r2SCAN+rVV10//rev-vdW-DF2 gives the reaction SiH3CH3* → SiH2CH3* + H* on Si-terminated TaSi2(10-12) precovered with 7.9 CH3 per nm² (surface cell area 1.53 nm²) (remark: not checked against measurements; the surface itself rearranges; the layer rearranges into a lower form than its reference; an adsorbed state may be short-lived; the layer rearranges into a higher form than its reference, and a lower one may exist; the layer has a lower arrangement that the search missed) a reaction energy (each species adsorbed separately) of -0.58 eV. rev-vdW-DF2 predicts that the band of the bend of OH bonded to Si (mixed with the rock of CH3 bonded to C; rock of CH2 bonded to C and N; the higher in wavenumber of 2 such; 2 modes per cell) at the reacting site after the step O-H* + SiMe3(NEt2) → O-SiMe2(NEt2)* + CH4 on a-SiO2 (4.1 OH/nm²) (cell area 1.5 nm²) (remark: not checked against measurements; one small patch, and a learned potential made the glass; the product may have lower forms) has an infrared intensity (per cell, field normal to the surface) of 31 km/mol. r2SCAN ΔSCF on r2SCAN+rVV10 geometries gives a C atom (bonded to H, 2 C and Co; one of 2 alike) of intact adsorbed CoCp2 on clean Co(0001) (adsorbate coverage of 1.19 per nm²) (remark: not checked against measurements; partly dissociated, with a bond stretched by over 18%; at best metastable, as a reacted form is lower) a core-level C 1s binding-energy shift (relative to C bonded to 4 H in gaseous CH4, after adding the adsorbate-free surface's work function) of -1.74 eV, an initial-state part of the C 1s shift (relative to C bonded to 4 H in gaseous CH4, after adding the adsorbate-free surface's work function) of 2.21 eV and a final-state (screening) part of the C 1s shift (relative to C bonded to 4 H in gaseous CH4, after adding the adsorbate-free surface's work function) of -3.95 eV. r2SCAN (VASP) gives N_Si at the (0001) I3 (T2) stacking fault in hexagonal silicon (Si) (P63/mmc) (charge state +1) (remark: not checked against measurements) a segregation energy (on the site nearest the fault plane, negative if bound) of -0.030 eV and a segregation energy (on the lowest site near the fault, negative if bound) of -0.032 eV. DD-r2SCAN gives Ni substituting for Zr in m-zirconium dioxide (μ_tot(q = +2) = 2 μB, μ_tot(q = +1) = 1 μB, q = +1 in a metastable atomic configuration) (remark: the same atoms are lower as another defect; the host also self-traps holes; such values missed their lab check) a vertical photoionization energy (hole release from charge +2) of 1.99 eV. PBEsol on HSE06 geometries predicts that Sn on La's site in hexagonal La2O3 (P-3m1) (charge -2, spin 1/2, about C1 symmetry, nucleus: O with 5 La at 2.39 to 2.88 Å, 3.38 Å from the atom with the most spin) (remark: this charge is never the stable one) has an isotropic ¹⁷O hyperfine coupling a of -6.56 MHz, an axial ¹⁷O hyperfine coupling b (A∥ = a + 2b) of -2.35 MHz, a quadrupole coupling eQVzz/h of ¹⁷O of 1.32 MHz and a net spin on the atom (in its Voronoi cell) of 0.022 electrons. HSE06 ΔSCF on r2SCAN geometries predicts that a Ga atom (with a share of the trapped electrons; neighbours O at 1.88, 1.90 and 2.03 Å; nearest metal Zn at 2.47 Å; 1.57 Å from the defect) at an O vacancy with one H 3.9 Å away (charge -1; as H on metal; the missing O was bonded to 1 Ga and 3 Zn; the metals nearest to the vacant site are Ga at 1.6 Å, Zn at 1.6 Å, Ga at 2.0 Å, Ga at 3.2 Å and Ga at 3.3 Å) in a-InGaZnO (In:Ga:Zn = 1:3:2) (remark: not checked against measurements; a learned potential made the glass; it may ionize in a larger cell; metals trap two of the electrons, and in HSE06 such forms are almost never as stable as charge +1; without the cell's charged background, about 0.2 eV higher per unit of positive charge) has a core-level Ga 2p binding-energy shift (relative to its element's mean in the defect-free film) of -0.89 eV. r2SCAN + T-matrix and Boltzmann transport predicts that an interstitial Si atom in zincblende gallium(III) arsenide (neutral point defects, number density 1·10²⁰ cm⁻³) (remark: this method missed its lab check; its structure depends on the supercell's size) has a lattice thermal conductivity at 200 K of 19.4 W/(m K), a lattice thermal conductivity at 400 K of 12.6 W/(m K) and a lattice thermal conductivity at 600 K of 9.44 W/(m K). LAK on r2SCAN geometries predicts that an O atom (bonded to 2 In and 1 Ga; 2.97 Å from the defect) at an O vacancy holding two H (charge +2; as one H on metal and a hydroxyl; the missing O was bonded to 2 In and 1 Ga; nearest metals Ga at 1.9 Å, In at 2.2 Å, In at 2.2 Å, In at 3.4 Å and In at 3.7 Å) in amorphous oxide of In and Ga in the atomic ratio 2:1 (remark: such values missed their lab check; a learned potential made the glass) has a quadrupole coupling C_Q of ¹⁷O of -5.96 MHz. r2SCAN+rVV10 gives Y,F-codoped t-Hf0.5Zr0.5O2 (P42/nmc) with 3.12% Y on the cation sublattice and 1.56% F on the anion sublattice (no applied stress, one SQS realization with cell contents Zr16Hf15YO63F) a mean Born effective charge of Y of 3.99 e, a mean Born effective charge of Hf of 5.30 e, a mean Born effective charge of Zr of 5.39 e, a mean Born effective charge of O of -2.67 e and a mean Born effective charge of F of -1.63 e. HSE06 ΔSCF on r2SCAN+rVV10 geometries gives a C atom (in CH3Ga; bonded to 3 H and Ga) of the adsorbed product of the step O-H* + O-GaMe2* → (O)2GaMe* + CH4 (earlier: GaMe3 binds at O-H and loses Me as CH4) on hydroxylated α-Al2O3(0001), with 15.3 bridging OH per nm² (coverage 0.73 per nm²) (remark: not checked against measurements; the product may have lower forms) a core-level C 1s binding-energy shift (relative to C bonded to 3 H and Ga in gaseous GaMe3) of -1.09 eV. r2SCAN+rVV10 gives a free-standing (-111) film of 6 cation layers cut from monoclinic (P21/c) Hf0.5Zr0.5O2 (Hf and Zr in alternate planes, bare, doped with 2 Dy for Hf and 1 O vacancy per 44 Å² cell, dopants in the outermost cation layer) (remark: not checked against measurements) a mean effective coordination number of Dy of 5.45, a mean bond length of Dy of 2.250 Å, a mean Bader charge of Dy of 2.11 e, a shortest distance from Dy to Dy of 3.50 Å, a shortest distance from Dy to O vacancy of 2.13 Å and a mean change in the bond vectors far from the dopants of 0.01 Å. LDA gives monoclinic (P21/c) Hf0.5Zr0.5O2 with La on 6.25% of the cation sites, Gd on 6.25% of the cation sites and compensating vacancies on 3.12% of the O sites (stress-free, one quasi-random Hf14Zr14La2Gd2O62 cell) (remark: not checked against measurements) a shortest edge of the pseudocubic cell of 5.112 Å, a middle edge of the pseudocubic cell of 5.202 Å and a longest edge of the pseudocubic cell of 5.255 Å. HSE06 on r2SCAN geometries gives an O atom (bonded to 3 Ga; 3.00 Å from the defect) at an O vacancy with one H 2.4 Å away (charge -1; as H on metal; the missing O was bonded to 2 Ga and 1 Zn; the metals nearest to the vacant site are Ga at 1.5 Å, Zn at 1.7 Å, Ga at 2.1 Å, Ga at 2.6 Å and Ga at 2.9 Å) in amorphous oxide of Ga and Zn in the atomic ratio 5:1 (remark: such values missed their lab check; a learned potential made the glass; metals trap two of the electrons; the sign means little, as η is near 1) a quadrupole coupling C_Q of ¹⁷O of -4.89 MHz. RPBE on r2SCAN geometries predicts that an extra La atom in amorphous Ta2N (relaxed from the largest voids, mean over sites) (remark: the same calculation in r2SCAN missed its lab check; a learned potential made the glass; other atoms move most in some hops; single hops understate the barrier to diffusion) has a barrier of the easiest single hop of 1.87 eV. r2SCAN+rVV10 predicts that a Cl atom (bonded to In; one of 3 alike) of intact adsorbed InCl3 on Ru(0001) with one fcc-bound H atom per top-layer Ru atom (adsorbate coverage of 0.99 per nm²) has a bond length Cl-In of 2.36 Å and a height above the adsorbate-free surface's top heavy atom of 3.5 Å. r2SCAN+rVV10 gives an unsupported 6-cation-layer Hf0.5Zr0.5O2 (010) slab cleaved from the antipolar Pbca phase (+3% equibiaxial strain, adsorbate-free, plane-by-plane Hf/Zr alternation, hkl relative to a 10.0 × 5.2 × 5.1 Å cell) (remark: this method missed its lab check; it may have no barrier to the lower form; only metastable) a change from the bulk in the spacing between cation layers 1 and 2 (counted from the face with the higher vacuum level) of -1.1 %, a change from the bulk in the spacing between cation layers 2 and 3 (counted from the face with the higher vacuum level) of 3.2 %, a change from the bulk in the spacing between cation layers 3 and 4 (counted from the face with the higher vacuum level) of -0.5 % and a change from the bulk in the spacing between cation layers 4 and 5 (counted from the face with the higher vacuum level) of 3.6 %. r2SCAN predicts that an In atom (bonded to 5 O; 3.94 Å from the defect) at an O vacancy holding two H (charge +2; as one H on metal and a hydroxyl; the missing O was bonded to 3 In; nearest metals In at 1.9 Å, In at 2.2 Å, In at 2.7 Å, In at 3.1 Å and In at 3.3 Å) in amorphous oxide of In and Zn in the atomic ratio 5:1 (remark: not checked against measurements; a learned potential made the glass; without the cell's charged background, about 0.2 eV higher per unit of positive charge; with the core hole its sign may differ) has an initial-state In 1s binding-energy shift (relative to its element's mean in the defect-free film) of -0.03 eV and an initial-state In 1s binding-energy shift (relative to the same atom without the defect) of 0.19 eV. r2SCAN+rVV10 gives the ZrSSe-over-HfSe2 heterostructure (S-Zr-Se upward) with a top-layer displacement of 5/12 along the long cell diagonal relative to AbC CaB stacking (AbC AbC at 1/3, sites lettered bottom first, anions capitalized, common strained lattice) (remark: not checked against measurements) an energy relative to AbC AbC stacking of 11.66 meV per unit cell, an interlayer spacing between the facing atomic planes of 3.133 Å and an electrostatic potential step (vacuum above minus below) of -85.2 mV. transition-state theory on r2SCAN+rVV10 predicts that a single Co adatom on the Cu(111) surface alloy with 25 at.% Au in the outermost layer (remark: not checked against measurements; the added element's arrangement is assumed) has a rate per path of hopping in the easiest direction (25 °C) of 2.1e+07 s⁻¹, a rate per path of hopping in the easiest direction (100 °C) of 2.1e+08 s⁻¹, a rate per path of hopping in the easiest direction (250 °C) of 2.9e+09 s⁻¹ and a rate per path of hopping in the easiest direction (400 °C) of 1.2e+10 s⁻¹. RPBE on r2SCAN geometries predicts that vacancy-mediated migration of Pt in tetragonal Ti2CN (I41/amd) (atomically ordered alloy, impurity substituting for titanium and paired with a vacant titanium site) (remark: not checked against measurements) has a solute-vacancy binding energy (positive if they attract) of 0.51 eV. optB88-vdW//rev-vdW-DF2 gives the dissociation step O2(a) → 2 O(a) on Rh(211) bearing an adlayer of 1.7 EtCp per square nanometre (surface cell area 1.78 nm²) (remark: the same calculation in rev-vdW-DF2 missed its lab check on clean surfaces' barriers; any barrier to entering the layer is left out) an energy of the transition state relative to the gas-phase reactant of -2.26 eV. LAK on r2SCAN geometries gives an O atom (bonded to 3 Ga; 3.70 Å from the defect) at interstitial H (charge -1; as a hydroxyl; nearest metals Ga at 2.5 Å, Ga at 2.7 Å, In at 2.7 Å, In at 2.7 Å and Zn at 2.8 Å) in a-InGaZnO (In:Ga:Zn = 1:4:1) (remark: such values missed their lab check; a learned potential made the glass; metals trap two of the electrons, and in HSE06 such forms are almost never as stable as charge +1; includes a lasting rearrangement of the glass) a quadrupole coupling C_Q of ¹⁷O of 5.05 MHz. HISS predicts that Si dangling bond back-bonded to two Si and one O near the SiO2/Si(001) interface (1.2 Å into the Si from interface 1, total charge 0, reaction: Si-F + H2O → Si-OH + HF) (remark: one path at one site in one model; an end point may not be fully relaxed; not checked against measurements) has an energy of the initial state relative to the neutral passivated site alone and H2O in the gas of -0.36 eV, an energy of the transition state relative to the neutral passivated site alone and H2O in the gas of 1.32 eV and an energy of the final state relative to the neutral passivated site alone and H2O in the gas of 0.11 eV. HISS gives the complex formed by an interstitial Cu atom and La substituting for Hf in m-hafnia (μ_tot(q = +2) = 0 μB, μ_tot(q = +1) = 1 μB, q = +1 in a metastable atomic configuration) (remark: such values missed their lab check) a relaxation energy (charge +2, from the geometry of charge +1) of 1.13 eV, a Huang Rhys factor (charge +2, from the geometry of charge +1) of 23, an effective phonon energy (charge +2, along the +2/+1 configuration coordinate) of 43 meV, a relaxation energy (charge +1, from the geometry of charge +2) of 1.23 eV, a Huang Rhys factor (charge +1, from the geometry of charge +2) of 26 and an effective phonon energy (charge +1, along the +2/+1 configuration coordinate) of 42 meV. RPBE on rescaled r2SCAN geometries gives an extra C atom in amorphous MoN (in one cell, at the highest saddle of the easiest endless path, with nearby atoms N 1.95, N 1.97, Mo 2.01, Mo 2.10, Mo 2.15 Å away, without zero-point energy) (remark: not checked against measurements; a most stable site has a host atom moved to another place, and a lower one may have been missed; for H in metallic glasses such barriers are mostly above the measured ones; a learned potential made the glass) an activation energy of diffusion of 3.24 eV. r2SCAN predicts that an O atom (bonded to 1 Ga and 2 Zn; 3.85 Å from the defect) at interstitial H (charge +1; as a hydroxyl; nearest metals Ga at 2.4 Å, Zn at 2.6 Å, Ga at 3.2 Å, Zn at 3.4 Å and Zn at 3.6 Å) in amorphous Ga-Zn oxide (Ga:Zn = 1:1) (remark: not checked against measurements; a learned potential made the glass; includes a lasting rearrangement of the glass; without the cell's charged background, about 0.2 eV higher per unit of positive charge; with the core hole its sign may differ) has an initial-state O 1s binding-energy shift (relative to its element's mean in the defect-free film) of -0.36 eV and an initial-state O 1s binding-energy shift (relative to the same atom without the defect) of 0.23 eV. LAK on r2SCAN geometries predicts that a Zn atom (bonded to 4 O at 1.92 to 2.01 Å) in amorphous In-Zn oxide (In:Zn = 1:1) (defect-free, quenched sample 6) (remark: such values missed their lab check; a learned potential made the glass) has a quadrupole coupling C_Q of ⁶⁷Zn of 20.6 MHz. r2SCAN gives a Ga atom (bonded to 4 O and 1 H; to 4 O without the defect; 1.86 Å from the defect) at an O vacancy with one H 2.9 Å away (charge -1; as H on metal; the missing O was bonded to 2 Ga and 1 Zn; the metals nearest to the vacant site are In at 2.1 Å, In at 2.1 Å, Zn at 2.2 Å, Zn at 3.3 Å and Ga at 3.4 Å) in a-InGaZnO (In:Ga:Zn = 2:1:2) (remark: not checked against measurements; a learned potential made the glass; it may ionize in a larger cell; metals trap two of the electrons, and in HSE06 such forms are almost never as stable as charge +1; includes a lasting rearrangement of the glass; without the cell's charged background, about 0.2 eV higher per unit of positive charge; with the core hole its sign may differ) an initial-state Ga 1s binding-energy shift (relative to its element's mean in the defect-free film) of 0.04 eV and an initial-state Ga 1s binding-energy shift (relative to the same atom without the defect) of -0.09 eV. RPBE gives a single V atom adsorbed on Ni(111) (remark: functionals disagree on its spin) a distance to the nearest Ni atom (at the easiest hop's saddle) of 2.21 Å, a height above the clean surface's outermost atom (at the easiest hop's saddle) of 1.70 Å, a Bader charge (at the easiest hop's saddle) of 0.75 e and a magnitude of its Hirshfeld spin moment (at the easiest hop's saddle) of 2.31 μB. G₀W₀@r2SCAN + r2SCAN+rVV10 relaxation energies predicts that Pt substituting for Al in cubic ordered AlSb0.75As0.25 (P-43m) (atomically ordered alloy) (remark: spin-orbit coupling matters here, and is left out; less sure for a partly filled d or f shell; not converged with the cell's size; not checked against measurements) has a transition level above valence band (+1/0) of 0.47 eV. harmonic transition-state theory on r2SCAN+rVV10//rev-vdW-DF2 gives the reaction MoCp2* + H* → Mo(Cp)* + CpH* on Mo/N-terminated β-Mo2N(001) (remark: the same calculation in rev-vdW-DF2 missed its lab check on barriers; a lower path, on which other bonds change too, may exist; only an estimate, as no saddle converged) a log10 of the backward rate constant in s⁻¹ (300 °C, per site at unit coverages) of -6.2.